* beta-tridymite SiO2 (P63/mmc), +1.2% shear strain between [1-100] and [0001]: PBEsol electron effective mass 0.58 mₑ; vs lab value: SiO2 (amorphous): electron mass = 0.5 m_e (film, tunnelling effective mass, thermally grown thin oxide, Fowler-Nordheim tunnelling)